First-principles data

TiTa2Si6 (space group C222) was studied in SCAN, where its theoretical electronic band gap equals 0.00 eV.
Within B3LYP, Sn5S3Se7 (space group Cm) is found to have a theoretical electronic band gap of 1.55 eV.